r2SCAN+U run on CoCr3(PO4)4 (Pm) finished: second-order elastic constant C11 = 169 GPa, second-order elastic constant C12 = 31.9 GPa, second-order elastic constant C13 = 62.5 GPa, second-order elastic constant C22 = 175 GPa, second-order elastic constant C23 = 18.6 GPa, second-order elastic constant C33 = 188 GPa
r2SCAN+rVV10 run on CdZnSe2 (P3m1) finished: second-order elastic constant C11 = 82.8 GPa, second-order elastic constant C12 = 46.5 GPa, second-order elastic constant C13 = 40.4 GPa, second-order elastic constant C33 = 110 GPa, second-order elastic constant C44 = 16.2 GPa, second-order elastic constant C14 = 0.3 GPa
DFT-r2SCAN run on Zr2IrP (zirconium iridium phosphide) (P21/m) finished: second-order elastic constant C44 = 94.8 GPa, second-order elastic constant C55 = 74.8 GPa, second-order elastic constant C66 = 94.2 GPa, second-order elastic constant C15 = -20.9 GPa, second-order elastic constant C25 = -6.3 GPa, second-order elastic constant C35 = -8.9 GPa
r2SCAN+rVV10 run on C5H8AgBrN2 (C2/c) finished: second-order elastic constant C44 = 5.0 GPa, second-order elastic constant C55 = 4.1 GPa, second-order elastic constant C66 = 6.7 GPa, second-order elastic constant C15 = 2.4 GPa, second-order elastic constant C25 = -0.8 GPa, second-order elastic constant C35 = 0.3 GPa
r2SCAN+rVV10 run on MnCrTe4 (manganese chromium telluride) (P2/m) finished: second-order elastic constant C46 = -7.8 GPa
DFT-r2SCAN run on CrRu6Al5 intermetallic (Cmmm) finished: second-order elastic constant C44 = 120 GPa, second-order elastic constant C55 = 126 GPa, second-order elastic constant C66 = 114 GPa
DFT-r2SCAN run on ScAu4Si2 (scandium gold silicide) (Cmmm) finished: second-order elastic constant C11 = 152 GPa, second-order elastic constant C12 = 126 GPa, second-order elastic constant C13 = 91.2 GPa, second-order elastic constant C22 = 178 GPa, second-order elastic constant C23 = 127 GPa, second-order elastic constant C33 = 159 GPa
DFT-r2SCAN run on Ni3Rh4Ir intermetallic (C2/m) finished: second-order elastic constant C11 = 415 GPa, second-order elastic constant C12 = 191 GPa, second-order elastic constant C13 = 138 GPa, second-order elastic constant C22 = 379 GPa, second-order elastic constant C23 = 194 GPa, second-order elastic constant C33 = 431 GPa
DFT-r2SCAN run on BaCa2Ga intermetallic (Cmcm) finished: second-order elastic constant C44 = 10.0 GPa, second-order elastic constant C55 = 23.0 GPa, second-order elastic constant C66 = 16.8 GPa
DFT-r2SCAN run on BaAg2CrS4 (I222) finished: second-order elastic constant C44 = 13.4 GPa, second-order elastic constant C55 = 13.5 GPa, second-order elastic constant C66 = 21.1 GPa
DFT-r2SCAN run on ScNbO4 (scandium niobium oxide) (Cmmm) finished: second-order elastic constant C11 = 490 GPa, second-order elastic constant C12 = 27.8 GPa, second-order elastic constant C13 = 151 GPa, second-order elastic constant C22 = 327 GPa, second-order elastic constant C23 = 124 GPa, second-order elastic constant C33 = 469 GPa
DFT-r2SCAN run on Sr3Ag2Sn3 intermetallic (Cmcm) finished: second-order elastic constant C11 = 87.2 GPa, second-order elastic constant C12 = 27.5 GPa, second-order elastic constant C13 = 27.9 GPa, second-order elastic constant C22 = 71.7 GPa, second-order elastic constant C23 = 25.0 GPa, second-order elastic constant C33 = 71.1 GPa
DFT-r2SCAN run on Ni4Pt intermetallic (I4/m) finished: second-order elastic constant C16 = -33.2 GPa
DFT-r2SCAN run on TiMn intermetallic (Pm-3m) finished: second-order elastic constant C11 = 173 GPa, second-order elastic constant C12 = 40.7 GPa, second-order elastic constant C44 = 48.4 GPa
DFT-r2SCAN run on PtGe2 (platinum germanide) (Pnnm) finished: second-order elastic constant C44 = 36.7 GPa, second-order elastic constant C55 = 92.6 GPa, second-order elastic constant C66 = 91.2 GPa
DFT-r2SCAN run on NiPt3B2 (nickel platinum boride) (Pm) finished: second-order elastic constant C46 = -8.8 GPa
DFT-r2SCAN run on ordered Sr2Mg0.5Zn0.5 (P4/mmm) finished: second-order elastic constant C11 = 35.7 GPa, second-order elastic constant C12 = 6.5 GPa, second-order elastic constant C13 = 10.9 GPa, second-order elastic constant C33 = 29.4 GPa, second-order elastic constant C44 = 12.3 GPa, second-order elastic constant C66 = 12.7 GPa
DFT-r2SCAN run on ZrCoRhZn intermetallic (F-43m) finished: second-order elastic constant C11 = 205 GPa, second-order elastic constant C12 = 133 GPa, second-order elastic constant C44 = 80.8 GPa
DFT-r2SCAN run on Fe2NiB (iron nickel boride) (I-4) finished: second-order elastic constant C16 = 31.8 GPa
DFT-r2SCAN run on Sc4Co3Rh intermetallic (Pmmm) finished: second-order elastic constant C44 = 76.1 GPa, second-order elastic constant C55 = 63.7 GPa, second-order elastic constant C66 = 63.7 GPa
r2SCAN+U run on CrPuO3 (Pnma) finished: second-order elastic constant C11 = 274 GPa, second-order elastic constant C12 = 122 GPa, second-order elastic constant C13 = 147 GPa, second-order elastic constant C22 = 367 GPa, second-order elastic constant C23 = 141 GPa, second-order elastic constant C33 = 312 GPa
DFT-r2SCAN run on MnFe intermetallic (Pmmn) finished: second-order elastic constant C44 = 48.8 GPa, second-order elastic constant C55 = 123 GPa, second-order elastic constant C66 = 137 GPa
r2SCAN+U run on SrMgNiF6 (strontium magnesium nickel fluoride) (P-31c) finished: second-order elastic constant C11 = 123 GPa, second-order elastic constant C12 = 61.8 GPa, second-order elastic constant C13 = 58.1 GPa, second-order elastic constant C33 = 92.1 GPa, second-order elastic constant C44 = 42.2 GPa, second-order elastic constant C15 = 14.1 GPa
DFT-r2SCAN run on La6C2O2N (C2/m) finished: second-order elastic constant C11 = 160 GPa, second-order elastic constant C12 = 50.6 GPa, second-order elastic constant C13 = 56.1 GPa, second-order elastic constant C22 = 156 GPa, second-order elastic constant C23 = 50.4 GPa, second-order elastic constant C33 = 136 GPa